Simulation summary

BaSi6 in Cmcm
functional: DFT-r2SCAN
magnetic moment per atom: 0.00 Bohr magnetons per atom

NaSrFeIrO6 in R3
functional: r2SCAN+U
ρ: 6.49 g/cc
E_hull (compound itself excluded from the hull): 2 meV per atom